Compound	Case	Method	Remark	Result
scission of SiCH3* into CH3* and Si* on an Si-terminated TaSi2(10-12) surface	-	rev-vdW-DF2	-	C-Si distance in the transition state (breaking bond) 2.27 Å; magnitude of the transition state's imaginary frequency (rigid slab) 294 cm-1; net Bader charge on the adsorbate in the transition state -0.44 e; zero-point correction to the forward barrier -0.04 eV
cubic diamond (carbon)	interstitial cobalt, q = -1, defect density 1×10²⁰ cm⁻³, without phonon-carrier scattering	PBEsol (partly with r2SCAN force constants) + T-matrix and Boltzmann transport	the same calculation in r2SCAN missed its lab check on dopants that give free carriers; from a small supercell, whose images affect the defect strongly	reduction of the lattice thermal conductivity at 300 K 84 %; added thermal resistivity at 300 K 2.2 m K/kW
RuAl (CsCl prototype), Σ5 (310)[001] symmetric tilt GB, Cl on Ru site	1 solute atom per 0.84 nm²	DFT (PBEsol)	not checked against measurements	Rice-Wang change in the work of separation per solute atom (negative if embrittling) (solute at its most stable site on either fracture surface) -3.21 eV
non-crystalline Al2O3 with 7.2 surface OH groups per square nanometer	reaction PhCOOH → C7H5O2* + H* (by O-H scission; PhCOOH = benzoic acid), 1.11 nm² periodic slab, gas held at 10 Pa	transition-state theory on r2SCAN+rVV10	this method missed its lab check on sticking probabilities; includes a surface proton's move; one patch of a glass that a learned potential made; other bonds change too; the product can fall back, so it assumes a further step that takes 1 s; the slab has a lower form	log10 of the net rate per site in s⁻¹, ignoring competing reactions (150 °C) 0.2; log10 of the net rate per site in s⁻¹, ignoring competing reactions (250 °C) 0.2; log10 of the net rate per site in s⁻¹, ignoring competing reactions (350 °C) -1.3; log10 of the net rate per site in s⁻¹, ignoring competing reactions (450 °C) -3.1
gaseous W(OH)	name: hydroxotungsten	r2SCAN-D4//ωB97X-D3(BJ)	not checked against measurements	anion vertical detachment energy 0.85 eV
gaseous V(NH2)2	name: diamidovanadium	ωB97X-D3(BJ)	-	V-N distance (center to ligand) 1.899 Å; N-V-N angle 140 degrees
single adsorbed Ir atom on Ir(111) surface-alloyed with Mg to 25% of the top layer	-	DFT (PBEsol)	not checked against measurements; the added element's arrangement is assumed	hopping diffusion barrier in the easiest direction 1.385 eV; barrier for exchange with a surface atom 1.184 eV
amorphous Si3N4 (4.3 NH2 and 4.3 NH per nm²) relative to amorphous SiO2 (4.1 OH per nm²)	initial uptake of bis(tert-butylimido)bis(dimethylamido)molybdenum with no inhibitor, gas-phase precursor at a pressure of 10 Pa	transition-state theory on ωB97M-V//r2SCAN+rVV10 (no better than guessing on published processes)	r2SCAN+rVV10 missed its lab check on sticking probabilities; first steps on ideal surfaces, not a film's selectivity; one patch of a glass that a learned potential made; the slab has a lower form; this approach missed its lab check on selectivity; uptake on SiO2 may be too high	log10 of the uptake rate on Si3N4 over that on SiO2 (150 °C) -4.6; log10 of the uptake rate on Si3N4 over that on SiO2 (250 °C) -5.4; log10 of the uptake rate on Si3N4 over that on SiO2 (350 °C) -6.0